First-principles data

According to r²SCAN+rVV10, BiInSe2 (C2) has a magnetic moment of 0.0 μB per atom. According to DFT (r2SCAN), the Be7SiN6 (010) surface (Pmm2) (remark: may be polar) has a surface energy γ of 3.0 J/m^2. According to DFT (r2SCAN), the GeSiB38As38 (01-11) surface (P3) (remark: may be polar) has a surface energy γ of 1.7 J/m^2. According to DFT (r2SCAN), the (001) surface of Y2MgAg6 (I4/mmm) has a surface energy γ of 1.0 J/m^2. According to r²SCAN+U, Pt13V8O42 (C2/m) has a theoretical band gap Eg of 0.6 eV. At the hybrid DFT (HSE06) level, LiCaN (Pna21) (temperature: 300) shows a lattice contribution to the thermal conductivity at 300 K, maximum over all directions (Boltzmann transport, HSE06) of 2.47 W/m-K, a Tr(κL)/3 of the isotope-pure crystal at 300 K from the phonon Boltzmann equation with HSE06 of 1.96 W/m-K, a four-phonon scattering rate normalized to the total rate for heat-carrying phonons at 300 K (BTE at the HSE06 level) of 15.5 %, a Λ50 at 300 K (phonon BTE, HSE06) of 6.4 nm, a 300 K lattice thermal conductivity (LTC) along a from the Peierls–Boltzmann equation using HSE06 of 1.32 W/m-K and a HSE06-BTE κl ∥ b at 300 K of 2.05 W/m-K. According to DFT (r2SCAN), Fe5TiO8 (R-3m) has a formation energy from the elements of -1.9 eV atom⁻¹. According to strained cells' stresses (r²SCAN+rVV10), LiInSb4 (F222) (temperature: 600, bands: hse06, carriers: electrons, doping: 19) has a longitudinal elastic constant supplied to AMSET of 42 GPa. According to DFT (r2SCAN), the (10-12) surface of SrNiH3 (P63/mmc) (no spin) has a surface energy γ of 0.8 J/m^2. According to r²SCAN+rVV10, Mg2Hg2Te3I2 (P-3m1) has a cell volume per atom of 33 Å^3/atom. According to DFT (r2SCAN), the Sc9Mg3O2 (10-11) surface (P-3m1) has a surface energy γ of 1.2 J/m^2. According to Boltzmann equation in PET-MAD, on a structure that the potential relaxed and DFT didn't, copper aluminum ditelluride (I-42d) (temperature: 300) has a wave-like tunneling fraction of κL at 300 K from the Boltzmann transport equation with a machine learning potential of 1.15 %, a 4ph share of the total scattering rate of heat-carrying phonons at 300 K (phonon BTE with an ML potential) of 18.5 %, a Λ50 at 300 K (phonon BTE, MLIP) of 202.2 nm, a BTE-calculated a-axis lattice thermal conductivity κL at T = 300 K using a machine learning potential (MLP) of 10.70 W/m-K, a bb component of the lattice thermal conductivity tensor at 300 K (BTE with MLIP force constants) of 10.70 W/m-K and a lattice thermal conductivity κL in the c direction at 300 K from the phonon BTE with a machine learning interatomic potential of 10.76 W/m-K. As measured, CuAlTe2 (I-42d) has a thermal conductivity of 0.032 W/(cm K) (chalcopyrite). At the r²SCAN+U, with independent particles level, Ti3V2O11 (C2/c) (gap: own, wavelength: 248, period: 100, width: 30, height: 150) shows a 248 nm refractive index (RI) of the film of 2.13 and a k (film, λ = 248 nm) of 1.68. According to r²SCAN+rVV10, K2AgAu2 (Imm2) has a ρ_calc of 7.21 g/cm³, an E_compound − E_competing phases of 13 meV per atom, a cohesive energy of the solid of 2.73 eV atom⁻¹ and a DOS at the Fermi level of 0.22 per eV per atom. According to LAK, InAlP2 (P3m1) has a formation energy from the elements of -0.6 eV atom⁻¹. According to r²SCAN+rVV10, calcium polonide (P63/mmc) has a magnetic moment of 0.0 μB per atom. According to HSE06, on the structure from r²SCAN+U, of the electrons alone, at long wavelengths, Na6Cu3Ti2GeO12 (P-1) has a birefringence of 0.402 and an optical index n of 1.967. According to Boltzmann equation in r²SCAN+rVV10, Cs2HgCd4SnSe8 (C2/c) (temperature: 300) has an average lattice thermal conductivity at 300 K from the Boltzmann transport equation with r2SCAN of 0.26 W/m-K, a lowest principal lattice thermal conductivity at 300 K from the phonon Boltzmann equation with r2SCAN force constants of 0.22 W/m-K, a highest-to-lowest directional ratio of lattice thermal conductivity κl at 300 K obtained by solving the BTE with r2SCAN force constants of 1.26, a mean relative phonon linewidth at 300 K (dispersion-corrected r2SCAN) of 7.5 % and a relative coherence contribution to the lattice thermal conductivity at 300 K (dispersion-corrected r2SCAN) of 63 %. At the r²SCAN+U level, La2Cu2O5 (Pbam) shows a ρ_calc of 7.17 g/cm³ and an E_compound − E_competing phases of 18 meV per atom. According to hybrid DFT (HSE06), CdIn2Cl6 (R3) has a theoretical minimum direct band gap of 2.55 eV and a theoretical SOC-corrected band gap of 1.67 eV. At the DFT (r2SCAN) level, AgInSi2AsP3 (P1) shows a formation energy from the elements of -0.2 eV atom⁻¹. According to DFT (r2SCAN), TaW (Imma) has a ρ_calc of 17.99 g/cm³, a cohesive energy of the solid of 8.07 eV atom⁻¹ and a DOS at the Fermi level of 0.675 per eV per atom. At the Boltzmann equation in r²SCAN level, CuAl2AsSe2 (I-4m2) shows a Wigner coherence term as a fraction of the total lattice thermal conductivity at 300 K (r2SCAN, Boltzmann transport) of 1.05 %, a highest-to-lowest directional ratio of lattice thermal conductivity κl at 300 K obtained by solving the BTE with r2SCAN force constants of 2.10, a lowest principal lattice thermal conductivity at 300 K from the phonon Boltzmann equation with r2SCAN force constants of 4.79 W/m-K, a r2SCAN BTE mode-averaged phonon linewidth normalized by frequency at 300 K of 1.40 % and an average κL (r2SCAN, 300 K) of 8.3 W/m-K. At the DFT (r2SCAN) level, KRh2As2 (I4/mmm) (spin-orbit: if heavy) shows a r2SCAN square-wire resistivity ρ (w = 8 nm, T = 300 K, any SOC correction included) of 32.9 μΩ-cm.